DFT results

With optB86b-vdW, we obtain for the point defect v_Ni⁰ (site 1 of 3) in hexagonal intermetallic VNi7 in P-6m2 (supercell size: 24 atoms) a DOS within ~0.4 eV of EF of 1.484 states/eV per atom, an electron spin polarization in an energy window around EF of -7.82 %, a M_tot per cell of 1.478 μ_B and a largest atomic spin magnetic moment of 0.184 μ_B.

Calculations on rhombohedral strontium ruthenium rhodium oxide Sr2RuRhO6 in R-3 with r²SCAN50 yield a largest atomic spin magnetic moment of 2.317 μ_B.

With PET-OMAD-S (machine-learned potential), we obtain for the point defect Sc_Ca in orthorhombic intermetallic CaAg2In2 in Fmmm (1 in every 6 substituted) a substitution energy of 0.77 eV.

With HSEsol, we obtain for the point defect Cd_Mg (next to 3 In, 3 Ir, 4 Mg and 1 Ni) in hexagonal intermetallic Mg4IrNiIn2 in P-6m2 (1 in every 16 substituted) a DOS within ~0.4 eV of EF of 0.374 states/eV per atom.

Calculations on Au2Ag3 in C2/m with GAM yield a calculated bandgap energy of 0.00 eV.

With SevenNet-l3i5 (machine-learned potential), we obtain for a (10-11)-oriented surface of rhombohedral intermetallic La4Ga2Al in R-3m (d_slab = 4.4 Å) a surface formation energy of 0.55 J m-2.

Calculations on a sheet of VSnS4 in Pmn21 (1 layer) with rVV10 yield a DOS within ~0.2 eV of EF of 0.375 states/eV per atom, an electron spin polarization in an energy window around EF of 67.03 % and a largest atomic spin magnetic moment of 0.729 μ_B.

With HSE, we obtain for a neutral Cu-on-Al antisite (12-fold site) in IrCu2Al4 in Cmmm (28-atom cell) a DOS within ~0.4 eV of EF of 0.202 states/eV per atom.

With r²SCAN, we obtain for tetragonal calcium platinum nickel silicide Ca2Pt3NiSi4 in P-4m2 a DOS within ~0.4 eV of EF of 0.447 states/eV per atom.

Calculations on a neutral H interstitial in Sr3AlO in Pm-3m (40-atom cell) with LDA (VWN) yield a DOS within ~0.4 eV of EF of 0.629 states/eV per atom.

Calculations on the point defect Mo_i⁰ in monoclinic MoS4Sn3Te4 in Cm (24-atom host supercell, chemical potentials taken from the elemental phases) with r²SCAN+SOC (remark: doubtful: it includes the strain energy of another functional's geometry) yield a defect formation enthalpy ΔHf of -0.22 eV.

Calculations on a sheet of ScHCl in R-3m (3 layers) with HSE06+D3(BJ) (remark: doubtful) yield a workfunction of 3.42 eV.

With r²SCAN, we obtain for the (010) surface of Rb2P2MnS6 in P21/c (12.2 Å film) a VBM depth below vacuum of 4.41 eV.

Calculations on monoclinic hafnium tungsten carbide Hf3WC4 in C2/m with GGA-PBEsol (remark: without LO-TO splitting) yield an ω_max(Γ) of 704 cm^-1.

Calculations on a (0001)-oriented surface of hexagonal intermetallic Hf3ZrIn3 in P63/m (d_slab = 5.0 Å) with HSE yield a calculated bandgap energy of 0.00 eV.

With r²SCAN+SOC, we obtain for Ta substituting for Sc in ScTiNi in Pnma (1 in 8) a DOS within ~0.4 eV of EF of 0.725 states/eV per atom.

With r²SCAN+D3(BJ)-ATM, we obtain for a neutral O vacancy (next to 1 Sc) in La3ScO6 in R-3 (40-atom cell, from the pure elements) a defect formation enthalpy ΔHf of 7.05 eV.

Calculations on rhombohedral GaNiO6SiSn in R3 with vdW-DF2 (remark: doubtful) yield an E_f of -1.70 eV/atom.

Calculations on cubic intermetallic PdAgZnIn in F-43m with PET-OMat-S (machine-learned potential) yield a K0 of 98 GPa.

Calculations on tetragonal intermetallic Ta8VCr3Fe4 in P4/mmm with r²SCAN (remark: doubtful) yield a magnetic moment of 0.26 μ_B/atom.

Calculations on the point defect Ca_Ba in rhombohedral barium osmium fluoride BaOsF6 in R-3m (1 in every 4 substituted) with GGA-PBEsol yield a M_tot per cell of 8 μ_B and a largest atomic spin magnetic moment of 1.151 μ_B.

Calculations on a (001)-oriented surface of orthorhombic AlPdY (d_slab = 3.8 Å) with PET-OMat-S (machine-learned potential) yield a surface formation energy of 1.15 J m-2.

With HSE, we obtain for a neutral Hf vacancy in HfZr2N3 in P-6m2 (48-atom cell) a DOS within ~0.4 eV of EF of 0.209 states/eV per atom.

Calculations on Y2AgSe in Cmcm with GGA-PBEsol yield a volume per atom of 23.6 Å³ per atom.

With r²SCAN, we obtain for a (101)-oriented surface of tetragonal strontium lanthanum tin oxide Sr2La4Sn3O2 in I4/mmm (d_slab = 9.7 Å) a surface formation energy of 0.75 J m-2.

Calculations on the point defect Nb_Zn in zinc telluride ZnTe (1 in every 16 substituted) with M05-2X yield a M_tot per cell of 3 μ_B and a largest atomic spin magnetic moment of 2.073 μ_B.

Calculations on the (100) surface of Rb2PtAs2 in Cmcm (6.6 Å film) with GGA-PBEsol yield a CBM depth below vacuum of 1.19 eV.

With vdW-DF-C09, we obtain for orthorhombic intermetallic Ni5Ga6 in Immm (remark: doubtful: it includes the strain energy of another functional's geometry) an E_f of -0.36 eV/atom.

With r²SCAN+D3(BJ), we obtain for TaPt2S5Te in Cm a density of 7.694 g cm⁻³, an average distance from each atom to its closest neighbor of 2.410 angstrom, an a of 13.22 angstrom, a cell parameter along the b axis of 3.508 angstrom, a c of 8.289 angstrom and a conventional unit cell angle β of 105.3 °.

Calculations on tetragonal strontium aluminum telluride SrAl2Te4 in I422 with DFT-LDA yield a calculated direct band gap of 1.460 eV.

Calculations on a (100)-oriented surface of tetragonal intermetallic Hf2Zn in I4/mmm (d_slab = 11.2 Å) with HSE yield a workfunction of 3.57 eV.

Calculations on a (101)-oriented surface of tetragonal intermetallic Ti5Co4Al in P4/mmm (d_slab = 8.5 Å) with PET-OMat-S (machine-learned potential) yield a surface formation energy of 2.12 J m-2.